Crystal, Symmetry, System, Functional, Calculated energy band gap [eV], measured
(1 1 1)-oriented cuprite-type Ag2O surface, -, 8.2 Å thick, WC, 0.6, bulk Ag2O (Pn-3m): band gap 1.2 eV (300 K)
(11-20)-oriented InBP2 surface, "P3m1, #156", 7.3 Å thick, PBE+D3(BJ), 0.6, -
Sn2GeSi3N8, Pm, -, HSE06@PBE, 3.1, -
Al3InSb4, Pm-3m, -, RPBE, 0.0, -
ZrSiC2, "P63mc, #186", -, PBE, 0.8, -
Cs2Rb2Au7Sn2, "R3m, #160", -, PBE, 0.0, -
YAlO3, R-3c, "(11-20) surface, 10.5 Å film", LDA, 4.0, -
α-CsPbCl3, -, -, PBEsol0, 3.1, -
ordered Sc0.5Ga0.5N, "C2/m, #12", -, PBE0, 3.4, -
zinc-blende CdTe, F-43m, -, LDA (VWN), 0.5, "band gap 1.44 eV (cubic, direct)"
TaNbO5, Pmn21, -, HSE06, 3.5, -
(0 0 1)-oriented MnP-type PtGe surface, "Pnma, #62", 12.1 Å thick, AM05, 0.0, "bulk PtGe (B31, Pnma): band gap 0 eV (a metal, no gap)"